DFT results

With r2SCAN+rVV10, we obtain for Tl3Ce2NpSe6 (C2/m) a Ce-site μ$_{spin}$ magnitude (incl. SOC) of 1.02 μ_B, a Np-site μ$_{spin}$ magnitude (incl. SOC) of 3.54 μ_B and a net spin moment with SOC of 5.86 μB per formula unit.
Calculations on NiAu$_{2}$AlO$_{6}$ (C2/c) with r2SCAN+U yield a convex hull distance ΔE$_{hull}$ of 133 meV/atom, a density of 8.68 g/cc and a formation energy with SOC of -1.103 eV atom⁻¹.
With DFT (r2SCAN), we obtain for La2Zn3In (Fmmm) a mean net atomic charge of La from Bader analysis of 1.39 e, a mean net atomic charge of Zn from Bader analysis of -0.61 e and a mean net atomic charge of In from Bader analysis of -0.95 e.
Calculations on UB12H12 (P31c) with DFT (r2SCAN) yield an average volume per atom of 9.2 Å3/atom.
Calculations on CuPtO$_{4}$ (I4$_{1}$md) with hybrid DFT (HSE06) yield a calculated energy gap of 0.00 eV.
Calculations on Mg$_{3}$Ir$_{8}$B$_{6}$ (Fmmm) with DFT (r2SCAN) yield an orbital-resolved DOS at E$_{F}$ for Ir 5d (eV⁻¹ per Ir atom) of 0.23 and an orbital-resolved DOS at E$_{F}$ for B 2p (eV⁻¹ per B atom) of 0.077.
With r2SCAN+rVV10, we obtain for BiRh$_{2}$Te$_{2}$ (P6$_{3}$/mmc) a minimum Rh–Te interatomic distance of 2.65 angstrom and a minimum Bi–Rh interatomic distance of 2.74 angstrom.
With r2SCAN shifted to the HSE06 gap, we obtain for Ca2MnAs2 (Ibam) a refractive index at 589 nm for light polarized along a of 3.64, a b-axis refractive index at 589 nm of 3.43 and a n (E ∥ c, λ = 589 nm) of 3.74.
Calculations on Ba$_{6}$Rh$_{2}$As (C2/m) with r2SCAN+rVV10 yield an average volume per atom of 37.0 Å3/atom.
With r2SCAN+U shifted to the HSE06 gap, we obtain for NiNb$_{2}$Te$_{2}$O$_{10}$ (P$\bar{1}$) an E$_{onset}$ (direct absorption, α = 1/μm) of 4.40 eV, a calculated absorption onset energy minus bandgap of 0.35 eV, an E$_{onset}$ (direct absorption, α = 10/μm) of 4.53 eV, a direct optical absorption coefficient α at λ = 589 nm of 0.00 per μm and an ideal PCE at 0.5 μm absorber thickness (direct transitions only) of 0.0 %.
Calculations on Cs3KNp2Se6 (C2/m) with hybrid DFT (HSE06) yield a calculated smallest direct band-gap energy E$_{g}$,dir of 1.76 eV.
Calculations on SrAuIn (P$\bar{6}$m2) with DFT (r2SCAN) yield an imaginary part of the interband dielectric function at 0.5 eV of 47, an imaginary part of the interband dielectric function at 0.75 eV of 14, an imaginary part of the interband dielectric function at 1 eV of 15, an imaginary part of the interband dielectric function at 1.25 eV of 26, an imaginary part of the interband dielectric function at 1.5 eV of 20 and an imaginary part of the interband dielectric function at 2 eV of 13.
With hybrid DFT (HSE06), we obtain for CaCe$_{3}$V$_{4}$O$_{16}$ (P$\bar{4}$m2) a calculated energy gap of 0.00 eV.
With r2SCAN+U, we obtain for Sr$_{3}$Fe$_{2}$GaO$_{9}$ (P$\bar{3}$m1) a total magnetic moment per atom of 0.48 μB/atom.
With DFT (r2SCAN), we obtain for MgHfZn$_{4}$ (P6/mmm) a 400–700 nm absorption cross section per volume of a sphere in water in the small-particle limit of 14 μm²/μm³ and a 700–1350 nm absorption cross section per volume of a sphere in water in the small-particle limit of 7.5 μm²/μm³.
Calculations on La5Sn2Bi (I4/mcm) with DFT (r2SCAN) yield a modulus of elasticity in shear of 25.1 GPa, an elastic modulus of 63.0 GPa, a negative ratio of transverse to axial strain of 0.26, a density of 6.92 g/cc, a bulk modulus B of 42.8 GPa and a universal elastic anisotropy (A$_{U}$) of 0.24.